First-principles data

Ag4InZn2 (P1) | r²SCAN | plasma frequency ωp: 6.87 eV | root-mean-square Fermi velocity: 10.5 ×10⁵ m/s | ρ·λ: 11.6 ×10⁻¹⁶ Ω m² | ωp,min: 6.48 eV | max. plasma freq.: 7.26 eV | ρλ along the most favorable axis: 10.5 ×10⁻¹⁶ Ω m²